First-principles data

Be2Ge2AsP3 (#5), carriers: holes by HSE06 -> smallest eigenvalue of the HSE06 hole effective mass tensor 0.24 m_e, HSE06-calculated hole mass m_h along the highest-mass direction 0.86 m_e, assured hole DOS mass m_dh calculated with the HSE06 hybrid functional 0.44 m_e, hole Fermi surface complexity factor (HSE06) 1.2, assured hole complexity factor calculated with the HSE06 hybrid functional 1.2, minimum vertical separation between the two highest valence bands near the VBM (HSE06) 0.03 eV
Cd3Te2S (#9), carriers: holes by HSE06 -> smallest eigenvalue of the HSE06 hole effective mass tensor 0.33 m_e, HSE06-calculated hole mass m_h along the highest-mass direction 1.17 m_e, assured hole DOS mass m_dh calculated with the HSE06 hybrid functional 0.57 m_e, hole Fermi surface complexity factor (HSE06) 1.0, assured hole complexity factor calculated with the HSE06 hybrid functional 1.0, minimum vertical separation between the two highest valence bands near the VBM (HSE06) 0.07 eV